With r2SCAN+U, we obtain for MgFe(SO4)2 [C2/m] a net magnetization of 0.00 μB per atom.
Calculations on Na2OsCl6 (sodium osmium chloride) [P2_1/c] with r²SCAN yield a net magnetization of 0.00 μB per atom.
Calculations on Y6Co2B (yttrium cobalt boride) [Immm] with GGA-PBEsol yield a net magnetization of 0.00 μB per atom.
Calculations on BaNiF5 (barium nickel fluoride) [Immm] with r2SCAN+U yield a net magnetization of 0.00 μB per atom.
With r²SCAN, we obtain for K4Ti3O8 (potassium titanium oxide) [R-3m] a net magnetization of 0.00 μB per atom.
Calculations on NbReSi4 (niobium rhenium silicide) [P4/mmm] with r²SCAN yield a net magnetization of 0.00 μB per atom.
Calculations on As5S6Cl7 [P1] with r2SCAN+D4 yield a net magnetization of 0.00 μB per atom.
With r²SCAN, we obtain for Ba2Mg15Pd2 [R-3m] a net magnetization of 0.00 μB per atom.
With r2SCAN+U, we obtain for Ac2NiAlO6 [I4/mmm] a net magnetization of 0.10 μB per atom.
With GGA-PBE, we obtain for U5Ge3 (uranium germanide) [P6_3/mcm] a net magnetization of 0.49 μB per atom.
With r2SCAN+D4, we obtain for CCl4 [P21/c] a net magnetization of 0.00 μB per atom.
Calculations on Nb3Mo intermetallic [Cmmm] with r²SCAN yield a net magnetization of 0.00 μB per atom.
With r2SCAN+U, we obtain for LiCoFe4O8 (lithium cobalt iron oxide) [F-43m] a net magnetization of 1.14 μB per atom.
Calculations on LiTlCr2S4 [Imma] with GGA-PBE yield a net magnetization of 0.75 μB per atom.
Calculations on Mg2P2Se6 [R-3] with HSE06+D3 yield a net magnetization of 0.00 μB per atom.
With r²SCAN, we obtain for Cs3Rb2S5C5N5 [Cm] a net magnetization of 0.00 μB per atom.
With r²SCAN, we obtain for Na2CuF4 (sodium copper fluoride) [P2_1/c] a net magnetization of 0.14 μB per atom.
With GGA-PBE, we obtain for KTiMnH7 [C2/m] a net magnetization of 0.00 μB per atom.
With r2SCAN+U, we obtain for Mn2O3 (manganese oxide) [C2/m] a net magnetization of 0.00 μB per atom.
With r²SCAN, we obtain for CaTaN2 (calcium tantalum nitride) [R-3m] a net magnetization of 0.00 μB per atom.
Calculations on GdCo2Ni2B4 (gadolinium cobalt nickel boride) [P4_2mc] with r²SCAN yield a net magnetization of 0.00 μB per atom.
Calculations on CsTcP (cesium technetium phosphide) [P4/nmm] with r²SCAN (remark: the magnetic order is undecided) yield a net magnetization of 0.00 μB per atom.
Calculations on AcPtAl [P4/nmm] with r²SCAN yield a net magnetization of 0.00 μB per atom.
With r²SCAN, we obtain for Ba2CuO3 [Immm] a net magnetization of 0.00 μB per atom.
Calculations on RbTlSe (rubidium thallium selenide) [F-43m] with r2SCAN+rVV10 yield a net magnetization of 0.00 μB per atom.
With r²SCAN, we obtain for InBaO2F [Pmma] a net magnetization of 0.00 μB per atom.
With r2SCAN+rVV10, we obtain for CrPSe3 [P2_1/m] a net magnetization of 0.60 μB per atom.
Calculations on Li3Mg2Ru10Si5 (lithium magnesium ruthenium silicide) [I4/mmm] with r²SCAN yield a net magnetization of 0.00 μB per atom.
With r²SCAN, we obtain for LiAgPbO3 (lithium silver lead oxide) [C2/m] a net magnetization of 0.00 μB per atom.
Calculations on Rb [Fddd] with r²SCAN yield a net magnetization of 0.00 μB per atom.
With r²SCAN, we obtain for Li2SrSnO4 [I-42m] a net magnetization of 0.00 μB per atom.
With HSE, we obtain for Rb3LaCl6 [R-3c] a net magnetization of 0.00 μB per atom.